{"compound": "BeCdPb₂As₄", "space_group": "I4̄, tetragonal", "system": "-3.6% uniaxial strain along [110]", "method": "PET-OMAD-S (machine-learned potential)", "volume [A^3/atom]": 25.6}
{"compound": "AgPdSn", "space_group": "F4̄3m, cubic", "system": "on the lattice of AgAuSn", "method": "rSCAN", "computed E_gap [eV]": 0.00}
{"compound": "BiAlBr₆", "space_group": "R3̄, rhombohedral", "method": "HSE06+BSE", "median optical transition energy E_med [eV]": 4.957}
{"compound": "TiSe", "space_group": "Pnma, orthorhombic", "system": "-2.4% biaxial strain in the (001) plane", "method": "DFT (r2SCAN)", "maximum first-shell Ti–neighbour separation r_max [Å]": 2.958, "ε⊥ (normal to the (001) plane) [%]": 2.120}
{"compound": "InAlTe2", "space_group": "I4/mcm", "method": "DFT (r2SCAN)", "volume [A^3/atom]": 32.2}
{"compound": "Y₂Co₄Si₃P", "space_group": "P4mm, tetragonal", "system": "spins alternating (100) planes", "method": "DFT (PBEsol)", "magnetic moment per atom [μB/atom]": 0.00}
{"compound": "chrysene (C₁₈H₁₂)", "system": "at 0.5 GPa", "method": "HSE06+D3", "maximum first-shell C–neighbour separation r_max [Å]": 1.442, "relative volume variation [%]": -3.663}
{"compound": "PbGe₃Si₁₄C₂", "space_group": "Pm, monoclinic", "system": "-1% biaxial strain in the (100) plane", "method": "PET-MAD-S 1.6 (machine-learned potential)", "volume [A^3/atom]": 19.2}
{"compound": "Mn4ZnGaN2", "space_group": "P-6m2", "method": "PBEsol+DMFT", "largest long-lived d-shell local moment in the paramagnetic state [μB]": 2.770, "max. d-shell μ_inst [μB]": 3.176}
{"compound": "K₃SbO₄", "space_group": "P4̄3n, cubic", "system": "-3% biaxial strain in the (001) plane", "method": "DFT (r2SCAN)", "remark": "doubtful", "hole effective mass mh* harmonically averaged over directions [m₀]": 4.869}
{"compound": "Ti₃Ru₂Ir", "space_group": "I4/mmm, tetragonal", "system": "+1.2% biaxial strain in the (001) plane", "method": "optPBE-vdW", "computed E_gap [eV]": 0.00}
{"compound": "V₂Cu", "space_group": "Fmmm, orthorhombic", "system": "+1.6% biaxial strain in the (001) plane", "method": "SG4", "DOS within ~0.2 eV of EF [states/eV per atom]": 0.867, "mean Fermi speed [10⁵ m/s]": 3.215, "strain energy per atom [meV/atom]": 4.903, "average in-plane normal stress (+ tensile, − compressive) [GPa]": 3.911}
{"compound": "Zn2SSe", "space_group": "Cm", "system": "+1% uniaxial strain along [100], other dimensions held", "method": "DFT (r2SCAN)", "hole effective mass mh* harmonically averaged over directions [m₀]": 0.427, "strain energy per atom [meV/atom]": 0.722, "axial stress under uniaxial loading (tensile positive) [GPa]": 1.224}
{"compound": "HfTiFe3P2", "space_group": "R3m", "method": "MACE-MPA-0 (machine-learned potential)", "compression modulus [GPa]": 216}
{"compound": "Zr₄VMo₅Ir₂", "space_group": "Amm2, orthorhombic", "system": "+1.2% shear strain between [100] and [001]", "method": "DFT (r2SCAN)", "average nearest-neighbor distance [Å]": 2.712, "smallest first-neighbour distance of zirconium [Å]": 2.985, "maximum first-shell Zr–neighbour separation r_max [Å]": 3.462}
{"compound": "In₂Ga₃AlAs₆", "space_group": "C222, orthorhombic", "system": "+3% biaxial strain in the (001) plane", "method": "TM", "strain energy per atom [meV/atom]": 12.35, "average in-plane normal stress (+ tensile, − compressive) [GPa]": 2.550}